We ran GGA-PBE on Pd4Te3S5 (R3) (remark: doubtful: the cell and its end members may not have kept one structure) and found that its alloy formation enthalpy from the Pa3̄ parent compounds PdTe₂ and PdS₂ is 57.11 meV/atom.